Computed values

cubic Ca1 Li1 in #221 by DFT (r2SCAN) → volume 32.1 Å³ per atom
monoclinic Au8 Fe3 in #12, NSP calculation by DFT-PBEsol (remark: doubtful: the average over energy may be far from the value at the Fermi level itself, and can even change the other way) → density of states within about 0.4 eV of the Fermi level 1.692 states/eV per atom
trigonal Al1 As3 Ga5 N3 in #156 by SevenNet-0 (machine-learned potential) → elastic constant C44 24.13 GPa, Poisson's ratio (Hill average) 0.358, Vickers hardness (empirical estimate) 2.715 GPa, longitudinal speed of sound in a polycrystal 4.001 km/s, transverse speed of sound in a polycrystal 1.881 km/s, elastic Debye temperature 242.8 K
tetragonal Fe1 O6 Ru1 Sc2 in #123 by MACE-MPA-0 (machine-learned potential) (remark: without LO-TO splitting) → highest zone-center phonon frequency 789 cm⁻¹
CoPd5 in Cmmm by PET-OMat-S (machine-learned potential) → lowest optical phonon at the zone centre (negative if imaginary) 119.6 cm⁻¹
tetragonal Fe1 Mo1 Ti6 in #139 by rMS-RPBEl (remark: doubtful: it includes the strain energy of another functional's geometry) → formation energy -0.06 eV per atom
Mg2BiI in P4/mmm by hybrid DFT (HSE06) (remark: doubtful: it includes the strain energy of another functional's geometry) → formation energy -0.47 eV per atom
rhombohedral Pt3 W1 in #166 by DFT (r2SCAN) → elastic constant C33 466.0 GPa, elastic constant C44 69.93 GPa, Poisson's ratio (Hill average) 0.380, longitudinal speed of sound in a polycrystal 4.244 km/s, transverse speed of sound in a polycrystal 1.865 km/s, elastic Debye temperature 252.2 K
monoclinic Mg2 Pb1 Se4 Sn1 in #10 by DFT (r2SCAN) → hole mass (harmonic mean over directions) 0.269 m_e
orthorhombic Co2 Fe1 Ga2 Ir2 Zn1 in #74 by hybrid DFT (HSE06) → net magnetic moment 0.75 μB per atom
rhombohedral Ge1 Sb1 Te3 in #160, biaxial ε<sub>∥</sub> = +3%, (0001) plane by vdW-DF2 → density of states within about 0.2 eV of the Fermi level 0.702 states/eV per atom
tetragonal Ti8 W1 in #139 by PBEsol+DMFT → largest lasting moment of a d shell in the paramagnet 0.345 μB, largest instantaneous moment of a d shell 1.709 μB, mass enhancement of the quasiparticles 1.259
Li2NiBr5 in Cm, +1.6% biaxial strain in the (010) plane, other dimensions held by DFT-PBEsol → mean distance to the nearest neighbour 2.450 Å, shortest distance from Li to its first shell of neighbours 2.618 Å, longest distance from Li to its first shell of neighbours 2.665 Å
Ga2Al2B3As7 in R3m by DFT (r2SCAN) → calculated band gap 0.39 eV
rhombohedral Ba1 Nb1 P2 in #166 by OFR2 → volume 22.0 Å³ per atom
rhombohedral C4 O1 Sn5 in #166 by SevenNet-l3i5 (machine-learned potential) → formation energy 0.86 eV per atom
orthorhombic Ge1 Sb2 Sr1 Zn1 in #36 by TPSS → density of states within about 0.2 eV of the Fermi level 0.092 states/eV per atom
YPd2Al3 in P6/mmm by hybrid DFT (HSE06) → density of states within about 0.2 eV of the Fermi level 0.369 states/eV per atom
orthorhombic Te2 W1 in #64 by DFT (LDA) → reflectance at 589 nm 50.29 %, refractive index at 589 nm 3.982, extinction coefficient at 589 nm 2.687, refractive index at 193 nm 1.827, extinction coefficient at 193 nm 2.165
Pt4CoAl5 in P4/mmm by hybrid DFT (HSE06) → bulk modulus 185 GPa
monoclinic C4 Mo1 Si1 Ti2 in #12 by rev-vdW-DF2 (remark: doubtful: it includes the strain energy of another functional's geometry) → formation energy -0.28 eV per atom
ScGa2AlN4 in Pm by DFT-PBEsol → mean electron effective mass 0.28 electron masses
tetragonal Se4 V5 in #87 by PBEsol+DMFT → largest lasting moment of a d shell in the paramagnet 0.389 μB, largest instantaneous moment of a d shell 1.939 μB, mass enhancement of the quasiparticles 1.423
hexagonal Ag1 Al3 in #194 by hybrid DFT (HSE06) → density of states within about 0.2 eV of the Fermi level 0.389 states/eV per atom